Simulation summary

Within r2SCAN+rVV10, the band of the rock of CH2 bonded to two C (mixed with the skeletal bend at CH2 bonded to two C; the lower in wavenumber of 2 such; one mode per cell) at the reacting site after the step O-H* + SiMe3(NC4H8) → O-SiMe2(NC4H8)* + CH4 on amorphous SiO2 with 4.1 OH per nm² (1.5 nm² cell) (remark: such values missed their lab check in r2SCAN+rVV10; one small patch, and a learned potential made the glass; the product may have lower forms) is found to have a harmonic normal-mode frequency of 577 cm^-1 and a ν̃_harm with H replaced by ²H of 473 cm^-1.
Within rev-vdW-DF2, the band of the antisymmetric stretch of H bonded to Mo and Si (mixed with the symmetric stretch of H bonded to Mo and Si; 4 modes per cell) at the reacting site after the step Si2H6 → SiH3* + SiH3* on adsorbate-free Mo(110) (in-plane cell area of 1.1 nm²) (remark: such values missed their lab check in r2SCAN+rVV10; the product may have lower forms) is found to have an intensity-weighted ⟨ν̃_harm⟩ of 999 cm^-1.
Within GGA-PBEsol, the band of the antisymmetric Hf-N stretch of N bonded to two C and Hf (mixed with the rock of CH3 bonded to N; symmetric N-C stretch of CH3 bonded to N; 2 modes per cell) at the reacting site after the step O-H* + Hf(NMe2)4 → O-Hf(NMe2)3* + HNMe2 on OH/NH-terminated β-Si3N4(0001) (6.0 OH nm⁻², 6.0 NH nm⁻²) (in-plane cell area of 1.5 nm²) (remark: such values missed their lab check in r2SCAN+rVV10; the product may have lower forms) is found to have an intensity-weighted ⟨ν̃_harm⟩ of 531 cm^-1.
Within r²SCAN, Si on Ga's site next to a vacancy of Ga in wurtzite GaN (P63mc) (charge 0, C1 symmetry, local vibrational mode: the 5th highest of 7, in a phonon gap) (remark: its lab check passed, but had no case like this; the ground state's spin is unsure) is found to have a mode frequency (harmonic) of 452 cm^-1, a harmonic vibrational frequency with silicon-30 substituted for the defect's silicon-28 atom of 449 cm^-1 and a harmonic frequency ω with nitrogen-15 substituted for one nitrogen-14 atom at a distance of 1.70 Å from the defect's silicon of 447 cm^-1.